Formula; Space group; experiment; Method; Remark; Energy of formation [eV per atom]
rhombohedral KLaNBr; R3m, No. 160; -; AM05; -; -1.46
monoclinic In5Al3N8; C2/m, No. 12; -; PET-OMat-S (machine-learned potential); -; -0.17
PbSrCrBiSe6; F-43m; -; SevenNet-l3i5 (machine-learned potential); -; -0.42
orthorhombic HfV3O8; C222, No. 21; -; LAK; doubtful: it includes the strain energy of another functional's geometry; -2.94
trigonal Cd3S2Te; P-3m1, No. 164; -; DFT (LDA); -; -0.45
tetragonal NbRuCo2; P4/mmm, No. 123; -; DFT (LDA); doubtful: it includes the strain energy of another functional's geometry; -0.18
TiNbCN; P4/mmm; -; DFT-PBEsol; -; -1.20
rhombohedral H3Cu2O3Br; R-3m, No. 166; CuBr2(Cu(OH)2)3 (phase not stated): formation enthalpy = -378.1 kcal/mol (single crystal, 298 K); DFT-PBEsol; -; -0.79
orthorhombic Ir5Rh; Pmm2, No. 25; -; MACE-MPA-0 (machine-learned potential); -; 0.06
tetragonal Pt6AgIn; P4/mmm, No. 123; -; DFT-PBEsol; -; -0.16
Ba2Ge2Se3Te3; Cm; -; DFT (LDA); -; -0.75
NaSr2Ta3O10; P4/mmm; -; DFT-PBE; -; -2.85
Sb4Si3O12; I-43d; -; DFT-PBEsol; -; -2.03
rhombohedral PbCd3S4; R3m, No. 160; -; optB88-vdW; -; -0.71
rhombohedral CuZr; R-3m, No. 166; -; MACE-MPA-0 (machine-learned potential); -; 0.14
tetragonal TiCo2Al2; I4/mmm, No. 139; -; LAK; doubtful: it includes the strain energy of another functional's geometry; -0.30
rhombohedral YbZnS2; R-3m, No. 166; -; MACE-MPA-0 (machine-learned potential); -; -1.30
L12 LaTl3; Pm-3m, No. 221; formation enthalpy = -43.27 kcal/mol, or -0.4691 eV/atom (AuCu3 type, 298 K, DTA); WC; -; -0.42
trigonal RbAgCl2; P-3m1, No. 164; -; DFT-PBEsol; -; -1.14
RbAg3O2; P-3m1; -; PBE+D3; doubtful: it includes the strain energy of another functional's geometry; -0.28
InGaAlSb3; Cm; -; SCAN; doubtful: it includes the strain energy of another functional's geometry; -0.19
hexagonal HfRuN2; P-6m2, No. 187; -; PET-MAD-S 1.6 (machine-learned potential); -; -0.37
hexagonal TaN; P6_3/mmc, No. 194; TaN (phase not stated): formation enthalpy = -1.261 eV/atom (298 K); DFT-PBE; -; -0.93
rhombohedral Li3VTe3S; R3m, No. 160; -; SevenNet-l3i5 (machine-learned potential); -; -0.76